Calculated properties

crystal & symmetry & theory & remark & Pugh's ductility index (B/G) & speed of longitudinal sound waves [km/s] & S-wave velocity V$_{S}$ [km/s] & average sound velocity [km/s] & θ$_{D}$ [K] & amorphous limit of the lattice thermal conductivity [W/m·K] \\
\hline
Ta$_{2}$MoFe & No. 225 & r²SCAN & metallic, and in good metals electrons carry most of the heat & 2.04 & 5.13 & 2.79 & 3.11 & 372 & 0.96 \\
perovskite LaErO$_{3}$ & - & r²SCAN & - & 2.15 & 5.62 & 3.01 & 3.36 & 407 & 1.1 \\
Ni2ZnSi2 & P-3m1 & r²SCAN & metallic, and in good metals electrons carry most of the heat & 2.19 & 6.55 & 3.49 & 3.90 & 501 & 1.4 \\
ErMo$_{6}$S$_{8}$ & No. 148 & r²SCAN & metallic, and in good metals electrons carry most of the heat & 2.08 & 5.11 & 2.77 & 3.09 & 350 & 0.86 \\
LaMg5Sn2 & Immm & r²SCAN & metallic, and in good metals electrons carry most of the heat & 2.08 & 4.40 & 2.38 & 2.66 & 268 & 0.59 \\
La4GeBiS2 & P2/m & r2SCAN+rVV10 & metallic, and in good metals electrons carry most of the heat & 1.76 & 4.30 & 2.45 & 2.72 & 262 & 0.54 \\
BaTeS$_{3}$ & No. 62 & r2SCAN+rVV10 & - & 1.83 & 3.57 & 2.01 & 2.24 & 219 & 0.46 \\
TaMnB$_{4}$ & No. 191 & r²SCAN & metallic, and in good metals electrons carry most of the heat & 1.20 & 6.86 & 4.31 & 4.74 & 690 & 2.1 \\
Ti$_{2}$TaRh$_{3}$ & No. 123 & r²SCAN & metallic, and in good metals electrons carry most of the heat & 3.29 & 5.40 & 2.51 & 2.83 & 342 & 0.95 \\
WSb$_{2}$S & No. 12 & r²SCAN & metallic, and in good metals electrons carry most of the heat & 1.63 & 3.57 & 2.07 & 2.30 & 236 & 0.51 \\
MoNiRu & No. 11 & r²SCAN & metallic, and in good metals electrons carry most of the heat & 2.56 & 6.29 & 3.19 & 3.57 & 450 & 1.3 \\
Fe$_{2}$RhPd & No. 123 & r²SCAN & metallic, and in good metals electrons carry most of the heat & 2.64 & 5.40 & 2.71 & 3.04 & 378 & 1.1 \\
MoNi$_{4}$Pt$_{3}$ & No. 139 & r²SCAN & metallic, and in good metals electrons carry most of the heat & 2.62 & 5.00 & 2.52 & 2.82 & 358 & 1.0 \\
BaPt(PO$_{4}$)$_{2}$ & No. 12 & r²SCAN & - & 1.86 & 4.92 & 2.75 & 3.07 & 383 & 1.0 \\
RhHg$_{2}$ & No. 123 & r²SCAN & metallic, and in good metals electrons carry most of the heat & 2.42 & 3.53 & 1.82 & 2.04 & 219 & 0.52 \\
Hf$_{6}$Pd$_{7}$Ga$_{16}$ & No. 225 & r²SCAN & metallic, and in good metals electrons carry most of the heat & 2.61 & 4.47 & 2.25 & 2.52 & 296 & 0.78 \\